Zr$_{2}$ON$_{2}$ (P1) was studied in r2SCAN, where its avg. Bader vol. (Zr) equals 10.9 Å^3, its avg. Bader vol. (O) equals 13.5 Å^3 and its avg. Bader vol. (N) equals 15.0 Å^3.
Ca$_{3}$Ag$_{4}$In$_{7}$ intermetallic (C2/m) was studied in r2SCAN, where its avg. Bader vol. (Ca) equals 15.5 Å^3, its avg. Bader vol. (Ag) equals 26.1 Å^3 and its avg. Bader vol. (In) equals 26.5 Å^3.
Within r2SCAN, V$_{5}$Mo$_{6}$Mn intermetallic (Immm) is found to have an avg. Bader vol. (V) of 10.6 Å^3, an avg. Bader vol. (Mo) of 17.3 Å^3 and an avg. Bader vol. (Mn) of 12.7 Å^3.
La$_{2}$PtAg intermetallic (P2$_{1}$/m) was studied in r2SCAN, where its avg. Bader vol. (La) equals 24.0 Å^3, its avg. Bader vol. (Pt) equals 30.7 Å^3 and its avg. Bader vol. (Ag) equals 30.3 Å^3.
rocksalt terbium bismuthide was studied in r2SCAN+rVV10, where its avg. Bader vol. (Tb) equals 19.3 Å^3 and its avg. Bader vol. (Bi) equals 43.0 Å^3.
Ba2PdPt3Sb4 (P-4m2) was studied in r2SCAN, where its avg. Bader vol. (Ba) equals 25.4 Å^3, its avg. Bader vol. (Pd) equals 21.5 Å^3, its avg. Bader vol. (Pt) equals 25.5 Å^3 and its avg. Bader vol. (Sb) equals 23.7 Å^3.
cesium bismuth indium chloride (Cs$_{2}$BiInCl$_{6}$) (P2$_{1}$/c) was studied in r2SCAN+rVV10, where its avg. Bader vol. (Cs) equals 39.9 Å^3, its avg. Bader vol. (Bi) equals 20.3 Å^3, its avg. Bader vol. (In) equals 27.4 Å^3 and its avg. Bader vol. (Cl) equals 35.5 Å^3.
Within r2SCAN, BaLa3Ru (Pmmm) is found to have an avg. Bader vol. (Ba) of 43.9 Å^3, an avg. Bader vol. (La) of 41.3 Å^3 and an avg. Bader vol. (Ru) of 34.1 Å^3.
francium gold bromide (Fr$_{2}$AuBr$_{7}$) (I4/mmm) was studied in r2SCAN+rVV10, where its avg. Bader vol. (Fr) equals 46.1 Å^3, its avg. Bader vol. (Au) equals 19.4 Å^3 and its avg. Bader vol. (Br) equals 35.9 Å^3.
Li$_{4}$MgPt$_{2}$In intermetallic (P-4m2) was studied in r2SCAN, where its avg. Bader vol. (Li) equals 3.5 Å^3, its avg. Bader vol. (Mg) equals 7.2 Å^3, its avg. Bader vol. (Pt) equals 39.8 Å^3 and its avg. Bader vol. (In) equals 23.1 Å^3.
CaNiP₄O₁₂ (C2/c, No. 15) was studied in r2SCAN+U, where its avg. Bader vol. (Ca) equals 11.8 Å^3, its avg. Bader vol. (Ni) equals 8.8 Å^3, its avg. Bader vol. (P) equals 2.9 Å^3 and its avg. Bader vol. (O) equals 16.0 Å^3.
Within r2SCAN, ordered AuIn$_{0.8}$Ga$_{0.2}$ (P1) is found to have an avg. Bader vol. (Au) of 23.5 Å^3, an avg. Bader vol. (In) of 19.0 Å^3 and an avg. Bader vol. (Ga) of 14.9 Å^3.
C$_{3}$H$_{13}$CaO$_{11}$P (P2$_{1}$) was studied in r2SCAN+rVV10, where its avg. Bader vol. (Ca) equals 11.8 Å^3, its avg. Bader vol. (H) equals 2.8 Å^3, its avg. Bader vol. (C) equals 5.9 Å^3, its avg. Bader vol. (P) equals 3.0 Å^3 and its avg. Bader vol. (O) equals 17.2 Å^3.
Within r2SCAN, lanthanum iridium gold arsenide (La$_{2}$Ir$_{4}$AuAs$_{3}$) (P-4m2) is found to have an avg. Bader vol. (La) of 20.0 Å^3, an avg. Bader vol. (Ir) of 20.5 Å^3, an avg. Bader vol. (Au) of 19.0 Å^3 and an avg. Bader vol. (As) of 16.4 Å^3.
Within r2SCAN, Sc$_{6}$CoCu$_{5}$ intermetallic (Immm) is found to have an avg. Bader vol. (Sc) of 11.5 Å^3, an avg. Bader vol. (Co) of 22.1 Å^3 and an avg. Bader vol. (Cu) of 22.0 Å^3.
Within r2SCAN+rVV10, ordered HgTe$_{0.2}$S$_{0.8}$ (P3m1) is found to have an avg. Bader vol. (Hg) of 26.1 Å^3, an avg. Bader vol. (Te) of 35.8 Å^3 and an avg. Bader vol. (S) of 26.7 Å^3.